Computed values

According to DFT (r2SCAN), the cobalt zirconium tantalum nitride Co2Zr2TaN5 [C2/m] has a theoretical Eg^dir of 0.40 eV. According to hybrid DFT (HSE06), the lithium iron ruthenium oxide Li2Fe2Ru2O9 [Pbcn] has a theoretical Eg^dir of 2.23 eV. According to hybrid DFT (HSE06), Sr2N3H [I41md] has a theoretical Eg^dir of 1.50 eV. According to r2SCAN+rVV10, Mn2SiSe4 [Pnma] has a theoretical Eg^dir of 1.01 eV. At the r2SCAN+rVV10 level, the scandium gallium chromium selenide ScGa2CrSe6 [Cm] shows a theoretical Eg^dir of 1.23 eV. According to DFT (r2SCAN), the molybdenum oxide MoO [C2/m] has a theoretical Eg^dir of 0.51 eV. At the DFT (r2SCAN) level, Ba3La2Sb4 [P212121] shows a theoretical Eg^dir of 0.73 eV. According to r2SCAN+U+rVV10, the manganese vanadium iodide Mn2VI6 [Pnnm] has a theoretical Eg^dir of 2.60 eV.